Simulation summary

| compound | space group | case | method | remark | result |
|---|---|---|---|---|---|
| HfSiO4 | I41/amd | Al on Si's site next to B on Si's site, in its lowest form at each charge | DD-r2SCAN | the pair may not be bound; not checked against measurements | lowest diagonal component of the elastic dipole tensor in its principal axes, for charge state -2 and a Fermi level at the valence band edge (positive if it swells the crystal) -1.9 eV; middle principal elastic dipole moment at charge -2, Fermi level at VBM (sign convention: positive expands the crystal) -1.6 eV; largest eigenvalue of the defect force-dipole tensor at charge -2, with the Fermi level at the valence band edge (positive when the defect expands the lattice) 1.5 eV |
| bixbyite In2O3 | Ia-3 | Mg_{In}–Ge_{In} pair, ground-state structure at each charge state q | r2SCAN | not checked against measurements | algebraically smallest eigenvalue of P_ij, the elastic dipole tensor, in the 0 charge state (positive if the crystal expands) -17.9 eV; middle principal value of the elastic dipole tensor P_ij at q = 0 (positive = expands the crystal) -16.5 eV; largest principal value of the elastic dipole tensor in charge state 0 (positive for lattice expansion) -13.4 eV |